First-principles data

a-Al2O3 with a surface OH coverage of 7.2 per nm², Mo(C6H6)2 adsorbed on a full inhibitor layer of (dimethylamino)trimethylsilane (bound by SiMe3(NMe2) + H* → SiC3H9* + C2H7N; 2.7 per nm²), less one molecule per cell,, 1.11 nm² supercell
functional: optB88-vdW//r2SCAN+rVV10
remark: not checked against measurements; a structure isn't fully relaxed; one patch of a glass that a learned potential made; the slab has a lower form
molecular ΔE_ads (negative for binding): -1.18 eV

O vacancy in a stack of monoclinic HfO2(010) sandwiched between W(110) electrodes, in monoclinic HfO2, 4.4 Å from the outermost electrode layer at interface 2, site with 3 Hf nearest neighbours, areal density 9.4×10¹³ cm⁻²
functional: LAK
remark: one site in one model; only metastable here
number of electrons donated to the metal gate by the defect, Bader partitioning: 0.24

β-trisilicon tetranitride, Ge_Si, q = -2, Ge relaxed off-site to a vacancy–interstitial-like geometry, no electron–phonon scattering, defect density 1e20 cm⁻³, isotropic average
functional: r2SCAN + T-matrix and Boltzmann transport
remark: this method missed its lab check on dopants that give free carriers; the defect's scattering is probably a little low; may not be converged in the phonon mesh; this method makes the pure crystal's conductivity far too high
LTC at 300 K with the defect modelled solely by changes in interatomic force constants: 102 W/(m K)

one sodium atom on an unsupported hexagonal BN monolayer with a 21.8° tilt boundary of five- and seven-membered rings, with N-N bonds
functional: HSE06+rVV10 on r2SCAN+rVV10 geometries
remark: not checked against measurements
top-to-bottom penetration barrier (Eb) from the as-landed adsorbed state: 5.74 eV
crossing barrier from the lower face to the upper face, with the landed adatom as initial state: 5.73 eV

osbornite (titanium mononitride), Cr_Ti
functional: r2SCAN
remark: not checked against measurements
relaxation volume: -1.0 Å3
on-site magnetic moment of the solute: 2.3 μ_B
change in total magnetic moment due to the defect: 2.1 μ_B
dE_f/dε for biaxial strain in the (001) plane, tension positive: 30 meV/%
∂E_form/∂ε for [100] uniaxial loading with free lateral relaxation, tensile strain positive: 12 meV/%

Si–N bond-breaking reaction between OH⁻ and a cluster mimicking silicon nitride (SiF3-N(SiH3)2) under aqueous conditions, 3 additional explicit H₂O, etchant at 1 mol L⁻¹, associative reaction path
functional: DLPNO-CCSD(T)/CBS//B3LYP-D4 plus ωB97M-V/SMD solvation
remark: this method missed its lab check; ωB97M-V's Si-N barriers are far below those from measured etch rates
largest free energy barrier at 25 °C measured from the reactants or any preceding minimum: 93.8 kJ/mol
log10 k (Eyring, per bond, k in s⁻¹, 25 °C, 1 M etchant): -3.6

In-Zn-O in the amorphous phase (In:Zn at. ratio 1:1), O atom (bonded to 2 In and 1 Zn; to 3 In and 1 Zn without the defect; 3.77 Å from the defect) at interstitial H (charge -1; as H on metal; nearest metals Zn at 1.6 Å, Zn at 1.8 Å, In at 2.6 Å, In at 2.8 Å and Zn at 3.2 Å)
functional: r2SCAN
remark: not checked against measurements; a learned potential made the glass; usually not the lowest form at this charge; includes a lasting rearrangement of the glass; without the cell's charged background, about 0.2 eV higher per unit of positive charge; with the core hole its sign may differ
O 1s binding energy shift in the initial-state approximation, relative to the O mean in the pristine film: -0.31 eV
O 1s binding energy shift in the initial-state approximation, relative to the same atom without the defect: -0.17 eV

bare (110) face of RuAl, surface Ru atom (bonded to H, 6 Al and 4 Ru, and to C and N of the adsorbate; 0.2 Å above the adsorbate-free surface's top heavy atom) beside reacted Ta(NMe2)5 (split into C8H24N4Ta (on Al and Ru), C2H5N (on Al and Ru) and H (on Ru)), adsorption density 1.00 nm⁻²
functional: RPBE ΔSCF on r2SCAN+rVV10 geometries
remark: its lab check passed, but had no case like this; other products may be lower
Ru 3d5/2 BE shift from the substrate signal: 0.90 eV

hydrogenated amorphous silicon carbonitride (SiCN:H) with 39% H (modelled as Si36N22C28H54), reaction Si-C + H2O → Si-OH + H-C of one molecule with one Si-C bond, mean over 3 typical bonds
functional: r2SCAN on r2SCAN+rVV10 geometries
remark: barely checked against measurements; the glass is a bond-switching model; probably about 0.2 eV too low, to judge by coupled cluster on molecules
energy of the transition state with respect to the separated reactants (free molecule and glass): 2.49 eV
ΔE‡ relative to the molecule's lowest minimum beside the bond: 2.67 eV

acid hydrolysis of the Si-O bond in the silicon oxynitride cluster model SiF3-OSi(NH2)3 by aqueous H3O⁺, 3 additional explicit H₂O, etchant at 1 mol L⁻¹, associative reaction path
functional: PBE0-D3(BJ)/SMD//B3LYP-D4
remark: this method missed its lab check
relative Gibbs energy of the post-reaction complex (25 °C, separated reactants as zero): -28.8 kJ/mol

(10-10)-cut slab of B4 (wurtzite, P63mc) ZnO with 6 cationic layers and vacuum on both sides, 2×1 slab, +1 O (as peroxide) per surface per 34 Å² cell
functional: r2SCAN+rVV10
remark: not checked against measurements
mean bond length of peroxide O bound to 2 cations (at the surface): 1.94 Å
mean Bader charge of peroxide O bound to 2 cations (at the surface): -0.75 e

Nb(110) bearing 7.3 terrace F per nm², etch step *NbOF + *F → NbOF2(g) (the Nb is an adatom, and takes F from the terrace), 1.23 nm² surface cell
functional: transition-state theory on RPBE//r2SCAN+rVV10
remark: not checked against measurements; the products lie above the transition state
decimal logarithm of the rate constant for surmounting the barrier (s⁻¹) at T = 25 °C: 1.3
decimal logarithm of the rate constant for surmounting the barrier (s⁻¹) at T = 250 °C: 6.5
decimal logarithm of the rate constant for surmounting the barrier (s⁻¹) at T = 600 °C: 9.2

cubic PbMgLi2 (Fm-3m, No. 225), cell and coordinates from the r²SCAN meta-GGA
functional: HSE06 + Boltzmann transport with a constant mean free path
remark: the same calculation in r2SCAN missed its lab check; the mean Hall coefficient's sign depends on the scattering that is assumed
ordinary low-field Hall coefficient RH at 295 K (negative for electrons): 0.671 ×10⁻¹⁰ m³/C

bare Ru(0001) slab, surface Ru atom (bonded to H and 9 Ru, and to C and Si of the adsorbate; 0.1 Å above the adsorbate-free surface's top heavy atom) beside reacted SiMe3(OEt) (split into C4H11OSi (on Ru) and CH3 (on Ru)), adsorption density 0.99 nm⁻²
functional: r2SCAN on r2SCAN+rVV10 geometries
remark: other products may be lower
Ru Bader charge (ground state): 0.03 e
net Bader charge of the core-ionized ruthenium atom, core-hole charge included: -0.23 e

HfO2-on-GaN heterostructure with (0001) substrate orientation, model's 11 O atoms bonded to two Hf and one Ga in the amorphous HfO2 in a stack
functional: PBEsol on HSE06 geometries
remark: atoms' shifts narrowly missed their lab check; one small model of the interface
mean initial-state O 1s BE shift vs. the mean line inside the a-HfO2: 0.21 eV
initial-state O 1s XPS shift (minimum, referenced to the average peak position inside the amorphous HfO2 film): -0.37 eV
highest initial-state O 1s binding energy shift with respect to the average inside the a-HfO2: 0.61 eV

cubic BN (boron nitride) (F-43m, No. 216), Ta_B, defect charge +2, conc. 1E20 cm-3, temp. 300 K, relaxation-time approx., w/o free-carrier scattering
functional: PBEsol (partly with r2SCAN force constants) + T-matrix and Boltzmann transport
remark: the same calculation in r2SCAN missed its lab check on dopants that give free carriers; the defect's scattering is probably a little low; from a small supercell, whose images affect the defect strongly
phonon frequency at 50% cumulative lattice thermal conductivity: 13 THz
Λph at 50% cumulative κph: 61 nm

amorphous SiO2 surface with 4.1 OH nm⁻², etch step (*O)2SiF(OH) + HF(g) + HF(g) → (*O)2SiF2 + HF(g) + H2O(g) (HF replacing OH, with a second HF as the proton's relay), initial bond lengths at one Si site: Si–F 1.59 Å, Si–O 1.59, 1.61, 1.63 Å, cell area 1.45 nm²
functional: ωB97M-V//r2SCAN+rVV10
remark: not checked against measurements; one patch of a glass that a learned potential made; one site of one small amorphous model; the reference surface relaxed to a lower form; the surface is metastable, as it has a lower form
total co-adsorption energy of the two molecules in the initial state, negative for binding: -1.00 eV
energy of reaction between the separated reactants and the separated products: -0.24 eV
ΔE_rxn (separated reactants → adsorbed products, before desorption): -1.18 eV
E_des of both gaseous products: 0.94 eV

unimolecular decomposition AsClBr⁻ → Cl⁻ + AsBr in vacuum
functional: ωB97M-V//ωB97X-D3(BJ)
remark: not checked against measurements; a ground state's spin is unsure
energy of dissociation at 0 K: 1.40 eV

the gas-phase dissociation OEt⁻ → C2H5 + O⁻, parent molecule: ethoxyl radical
functional: ωB97M-V//ωB97X-D3(BJ)
remark: not checked against measurements
energy of dissociation at 0 K: 4.11 eV

gas-phase reaction GeF4 + H2S → GeF3(SH) + HF
functional: ωB97M(2)//PBE0-D3(BJ)
remark: not checked against measurements
ΔrH(298 K): 2.6 kJ/mol

the gas-phase reaction RuCl2(CO)3 → RuCl(CO)3 + Cl
functional: a collision-limit estimate on ωB97M(2)//PBE0-D3(BJ) with Lindemann falloff
remark: not checked against measurements
upper bound on the rate constant as log10(k/s⁻¹), 300 °C, 100 Pa N2: -10.6

amorphous InGaZnO4 surface at a coverage of 6.9 OH per nm², Si atom (in a molecule with no bond to the surface; bonded to N and 3 C; one of 2 alike) of intact adsorbed SiMe3(NHSiMe3), adsorption density 0.86 nm⁻²
functional: r2SCAN ΔSCF on r2SCAN+rVV10 geometries
remark: not checked against measurements; one small patch, and a learned potential made the glass; the surface is metastable, as it has a lower form
core-level Si 2p3/2 binding-energy shift (relative to Si bonded to N and 3 C in gaseous SiMe3(NHSiMe3)): -0.44 eV
initial-state part of the Si 2p3/2 shift (relative to Si bonded to N and 3 C in gaseous SiMe3(NHSiMe3)): 0.46 eV
final-state (screening) part of the Si 2p3/2 shift (relative to Si bonded to N and 3 C in gaseous SiMe3(NHSiMe3)): -0.90 eV

Mo(NH3)Cl2 adsorbed on the Mo/N-terminated (001) surface of β-Mo2N
functional: rev-vdW-DF2
adsorbate net charge from Bader charge analysis: -0.42 e
work-function difference between the surface with and without the adsorbate, one adsorbate per 1.08 nm²: -0.82 eV
highest harmonic wavenumber of the adsorbate: 3456 cm⁻¹

diamond cubic elemental silicon (Fd-3m, No. 227), Sn_Si-N_i pair, charge -1, atom: N with 3 Si at 1.74 to 1.76 Å, part of the defect
functional: PBEsol ΔSCF on r2SCAN geometries
remark: such values missed their lab check; one k-point can split like atoms by about 0.3 eV
N 1s binding energy minus that of nitrogen substituting for silicon in charge state -1: -0.31 eV

single gas-phase pair of neutral Sc and Rh atoms, best candidate found for the electronic ground state
functional: scalar-relativistic r2SCAN
energy separation of the two lowest-lying electronic configurations found at an internuclear distance of 1.5 Å: 0.95 eV

Re(0001) bearing 5.7 terrace Cl per nm², etch step *ReCl4 + *Cl → ReCl5(g) (the Re is an adatom, and takes Cl from the terrace), 1.05 nm² surface cell
functional: RPBE//r2SCAN+rVV10
remark: not checked against measurements; a structure isn't fully relaxed; the open-shell product is less sure
desorption energy of the product molecule: 1.38 eV
product desorption energy from the most stable adsorption geometry found: 1.69 eV

single gas-phase pair of neutral Ca and Ga atoms, zero of energy at infinitely separated atoms, lowest electronic state obtained
functional: scalar-relativistic MP2
remark: not checked against measurements
interaction energy at a separation of 0.5 Å: 1150.0 eV
interaction energy at a separation of 0.6 Å: 614.8 eV
interaction energy at a separation of 0.7 Å: 358.8 eV
interaction energy at a separation of 0.8 Å: 225.5 eV
interaction energy at a separation of 0.9 Å: 148.2 eV
interaction energy at a separation of 1 Å: 98.84 eV

gas-phase dissociative electron attachment e⁻ + SiMe2(OEt)2 → SiMe2(OEt) + OEt⁻
functional: PBE0-D3(BJ)//ωB97X-D3(BJ)
remark: not checked against measurements
0 K thermochemical limit for the reaction: 3.39 eV

surface-bound AlF on the (111) facet of iridium, surface cell area 1.03 nm²
functional: optB88-vdW//rev-vdW-DF2
remark: not checked against measurements
E_ads per adsorbate at 1.0 nm⁻² (average, negative = bound): -3.34 eV
E_ads per adsorbate at 3.9 nm⁻² (average, negative = bound): -3.60 eV
E_ads per adsorbate at 7.8 nm⁻² (average, negative = bound): -3.55 eV
E_ads per adsorbate at 11.6 nm⁻² (average, negative = bound): -3.37 eV
E_ads per adsorbate at 12.6 nm⁻² (average, negative = bound): -3.23 eV
E_ads per adsorbate at 13.6 nm⁻² (average, negative = bound): -3.13 eV

loss of one H from BHOC(CH3)(CHC(CH3)(O))* to form BOC(CH3)(CHC(CH3)(O))* and H* on rhodium (211)
functional: harmonic transition-state theory on RPBE//rev-vdW-DF2
remark: a bond is so stretched that an adsorbate may be little more than its pieces
log10 of the forward rate coefficient in s⁻¹ at 200 °C: 12.8
log10 of the forward rate coefficient in s⁻¹ at 300 °C: 12.8
log10 of the forward rate coefficient in s⁻¹ at 400 °C: 12.8

12-cation-layer free-standing (110) slab of NaCl-type MgO (Fm-3m), no adsorbates
functional: r2SCAN+rVV10
remark: this method missed its lab check
bulk-referenced out-of-plane strain between cation planes 1 and 2 (labeled from the surface, two-face average): -13.3 %
bulk-referenced out-of-plane strain between cation planes 2 and 3 (labeled from the surface, two-face average): 6.4 %
bulk-referenced out-of-plane strain between cation planes 3 and 4 (labeled from the surface, two-face average): -2.3 %
bulk-referenced out-of-plane strain between cation planes 4 and 5 (labeled from the surface, two-face average): 1.0 %
bulk-referenced out-of-plane strain between cation planes 5 and 6 (labeled from the surface, two-face average): -0.4 %
bulk-referenced out-of-plane strain between cation planes 6 and 7 (labeled from the surface, two-face average): 0.3 %

gaseous InCl(NH3), name: amminechloroindium
functional: binary-encounter-Bethe (BEB) theory on Hartree-Fock orbitals with an ωB97M-V threshold
remark: not checked against measurements
total electron impact ionisation cross-section at 70 eV: 10.8 Å²
total electron impact ionisation cross-section at 100 eV: 10.4 Å²
total electron impact ionisation cross-section at 200 eV: 8.26 Å²
total electron impact ionisation cross-section at 500 eV: 4.95 Å²
total electron impact ionisation cross-section at 1000 eV: 3.04 Å²